Calculated properties

When a P vacancy near the interface of Al<sub>2</sub>O<sub>3</sub> on InP(001) with In surface termination (1.9 Å into the InP from interface 2, the lower cation-terminated (001) face of InP against Al2O3, at a site bonded to 4 In) is calculated with HSE06 (remark: one site in one model; one charge is only metastable; includes a wider rearrangement of the stack; this method missed its lab check; includes rebonding), the position of the vertical -1 → 0 level above the top of the valence band of InP is 0.88 eV, the energy gained by relaxing the defect in charge state 0 from the geometry of charge state -1 is 1.01 eV and the mass-weighted structural difference between the equilibrium geometries in charge states 0 and -1 is 32.2 amu^½ Å.